Crystal & Symmetry & System & Functional & Remark & Result \\
\hline
In4P3As & Pm & Fe substituting for In (site 1 of 8), 1 in 16 & r2SCAN & - & M$_{tot}$ per cell 5 μ_B; largest local magnetic moment (spin contribution) 3.627 μ_B \\
NiAs-type ScTe & - & Mn atom occupying a Sc lattice site ($\mathrm{Mn_{Sc}}$), 1 in 18 & HISS & doubtful & M$_{tot}$ per cell 4 μ_B \\
nickel silicide Ni$_5$Si & Cmmm, orthorhombic & neutral vacancy on the Ni sublattice ($\mathrm{V_{Ni}}$) (site 3 of 3), 36-atom cell & HSE06 & doubtful & M$_{tot}$ per cell 18.08 μ_B \\
wolframite-type GaTaO$_4$ & P2/c, monoclinic & Pt atom occupying a Ga lattice site ($\mathrm{Pt_{Ga}}$), 1 in 4 & r²SCAN+D3(BJ) & - & M$_{tot}$ per cell 1 μ_B; largest local magnetic moment (spin contribution) 0.545 μ_B \\
chalcopyrite CuBS$_2$ & - & Pb atom occupying a Cu lattice site ($\mathrm{Pb_{Cu}}$), 10% Pb & HSE06 & doubtful & M$_{tot}$ per cell 0.250 μ_B; largest local magnetic moment (spin contribution) 0.018 μ_B \\
Ca$_2$MnSbO$_6$ & P2$_1$/m, monoclinic & Co atom occupying a Mn lattice site ($\mathrm{Co_{Mn}}$), 1 in 4 & r2SCAN & not the ground state; doubtful: the moment doesn't fit the electron count, so bands are partly filled on this k-mesh & M$_{tot}$ per cell 14.29 μ_B; largest local magnetic moment (spin contribution) 3.396 μ_B \\
HgZn$_3$S$_3$Te & R3m, rhombohedral & neutral vacancy on the S sublattice ($\mathrm{V_{S}}$) (site 1 of 3), 32-atom cell & OFR2 & doubtful: the moment doesn't fit the electron count, so bands are partly filled on this k-mesh & M$_{tot}$ per cell 1.411 μ_B; largest local magnetic moment (spin contribution) 0.104 μ_B \\
potassium strontium tin bromide K$_2$SrSnBr$_6$ & R3, rhombohedral & Sb atom occupying a Sn lattice site ($\mathrm{Sb_{Sn}}$), 1 in 4 & PBEsol & - & M$_{tot}$ per cell 1 μ_B; largest local magnetic moment (spin contribution) 0.436 μ_B \\
lithium platinum oxide Li$_8$PtO$_6$ & R$\bar{3}$, rhombohedral & Mn atom occupying a Li lattice site ($\mathrm{Mn_{Li}}$) (12-fold site), 12.5% Mn & TPSS & - & M$_{tot}$ per cell 4 μ_B; largest local magnetic moment (spin contribution) 3.453 μ_B \\
rubidium manganese selenide Rb$_{2}$MnSe$_{2}$ & Ibam & potassium atom occupying a rubidium lattice site, site fraction 1/12 & PBEsol & not the ground state & M$_{tot}$ per cell 30 μ_B; largest local magnetic moment (spin contribution) 4.233 μ_B \\
ZrNb2MoS8 & P3m1 & neutral Mo-on-Nb antisite (site 2 of 2), 36-atom cell & HSE06 & doubtful & M$_{tot}$ per cell 4.285 μ_B \\
Sr2OPo & P4/nmm & neutral O vacancy, 32-atom cell & PBEsol & doubtful & M$_{tot}$ per cell 0.253 μ_B; largest local magnetic moment (spin contribution) 0.024 μ_B \\